Computed values

- Y$_{3}$CBi (space group P6$_{3}$/mmc), (10$\bar{1}$0) surface plane, thickness t = 5.8 Å: DFT (LDA) (remark: doubtful: it includes the strain energy of another functional's geometry) surface energy 0.84 J/m2
- Al$_{3}$Ni$_{2}$Ru (space group P4/mmm), (101) surface plane, thickness t = 11.2 Å: DFT (LDA) (remark: doubtful: it includes the strain energy of another functional's geometry) surface energy 2.71 J/m2
- TaTiSi (space group P4/nmm), (101) surface plane, thickness t = 9.6 Å: r2SCAN+SOC (remark: doubtful: it includes the strain energy of another functional's geometry) surface energy 2.85 J/m2
- Ba2PoMnO6 (space group Fm-3m), (110) surface, 5.8 Å film: hybrid DFT (HSE06) (remark: not the ground state; doubtful: it includes the strain energy of another functional's geometry) surface energy 0.77 J/m2